Computed values

Q: What does GGA-PBEsol give for As3Mn4P (Pm)?
A: The formation energy is -0.41 eV per atom.

Task: estimate the rev-vdW-DF2 result for Hf2Pt2Se5Te3 (Pm).
Answer: formation energy -0.69 eV per atom